Calculated properties

## Ti4Mn3Rh [P4/mmm, No. 123], ε_[110] = -4.5%, uniaxial
DFT-PBEsol results
V/N: 12.9 Å³/atom

## AuSnP [C2, No. 5]
SevenNet-0 (machine-learned potential) results
remark: doubtful: it relaxed to a cell whose proportions differ from the given one's by over 8%
wavenumber of the lowest-lying optical phonon at the Brillouin zone centre (negative if imaginary): 33.76 cm-1

## CoAuAl [F-43m, No. 216]
optB88-vdW results
remark: not the ground state
magnetization M: 0.47 μB/atom

## GeS [Fm-3m, No. 225], at the lattice parameters of GeSe
DFT-PBEsol results
remark: doubtful: the gap is so narrow that the bands may be crossed or inverted
computed band gap: 0.05 eV
measured: unstrained GeS (Pnma): band gap 1.8 eV (300 K)

## CsRbHgTe [P4222, No. 93]
hybrid DFT (HSE06) results
computed band gap: 2.52 eV

## Y2NiO4 [I4/mmm, No. 139]
GAM results
magnetization M: 0.00 μB/atom

## CuAlSiTe4 [I-4, No. 82]
DD-RSH-CAM results
computed E_g (direct): 2.282 eV

## MgHfTiO5 [Cmc21], +2.4% biaxial strain in the (001) plane
DD-RSH-CAM results
computed E_g (direct): 6.450 eV